Calculated properties

Crystal; Symmetry; System; Method; Formation energy [eV/atom]; experiment
Ni4MgS5; Amm2, no. 38; no spin; r2SCAN+rVV10; -0.7; -
NbBi2O5; P-1, no. 2; -; r2SCAN+rVV10; -2.0; -
Zn2SiO4; Imma, no. 74; -; DFT-r2SCAN; -2.2; Zn2SiO4 (R-3): formation enthalpy -1636.7 kJ/mol, or -2.4233 eV/atom (298 K)
Al4W2Si; C2/m, no. 12; -; DFT-r2SCAN; -0.2; -
TiThRbS4; P4/nmm, no. 129; -; DFT-HSE06; -1.8; -
Zn2Sb2S5; C2/c, no. 15; -; r2SCAN+rVV10; -0.5; -
Ag2PdMo; P4/nmm, no. 129; -; DFT-r2SCAN; 0.1; -
ScMnO3; R3m, no. 160; -; DFT-r2SCAN; -2.9; -
LaBi3O6; P1; -; r2SCAN+rVV10; -1.9; -
TaRh2; Pnma; -; DFT-r2SCAN; -0.6; -
WZrS5; Pc, no. 7; -; r2SCAN+rVV10; -1.2; -
RuLaSiO5; P-1, no. 2; -; DFT-r2SCAN; -2.6; -
BiY4LaO10; P21/c, no. 14; no spin; r2SCAN+rVV10; -3.3; -
NiW2Ti; P4/nmm, no. 129; -; DFT-r2SCAN; -0.2; -
Ga3ScO6; P-1, no. 2; -; DFT-r2SCAN; -2.5; -
W2BaO7; C2/c, no. 15; -; DFT-r2SCAN; -2.6; -
Nb2InBaN5; Pnma, no. 62; -; DFT-r2SCAN; -0.9; -
Ni8HgO9; R-3m, no. 166; -; r2SCAN+U; -1.1; -
Ge2TeS6; C2/c; -; r2SCAN+rVV10; -0.2; -
AlTiY2; Immm, no. 71; -; DFT-r2SCAN; -0.2; -
NbO4SeF; R3, no. 146; -; r2SCAN+rVV10; -2.0; -
BaZrNbSe5; C2/m; -; r2SCAN+rVV10; -1.6; -
CoBr2; I-42d, no. 122; -; r2SCAN+rVV10; -0.6; CoBr2 (P-3m1): formation enthalpy -55.5 kcal/mol (298 K)
In5AsP4; P21, no. 4; -; r2SCAN+rVV10; -0.3; -
Fe2Mg2Se5; P-3m1, no. 164; -; r2SCAN+rVV10; -0.8; -
Ba2CaRuSb3; P-1; -; DFT-r2SCAN; -0.9; -
Sm4Ba3O9; R3, no. 146; -; r2SCANh; -3.4; -
Al3SbAs2; Imm2, no. 44; -; r2SCAN+rVV10; -0.5; -
AgRuS3; Pca21; -; r2SCAN+rVV10; -0.4; -
Ga2GeSb; R3m, no. 160; -; r2SCAN+rVV10; 0.0; -
NiW; P4/mmm, no. 123; -; DFT-r2SCAN; 0.1; -
ZnSn2SiO5; P1; -; r2SCAN+rVV10; -2.0; -